First-principles data

With DFT (r2SCAN), we obtain for NaAgPtF6 (space group P-31c) a minimum Pt–F interatomic distance of 1.95 Å, a minimum Na–F interatomic distance of 2.30 Å and a minimum Ag–F interatomic distance of 2.42 Å.
Calculations on La3Ag8Al3 (space group C2/m, no. 12) with DFT (r2SCAN) yield a volume per atom of 21.5 A^3/atom.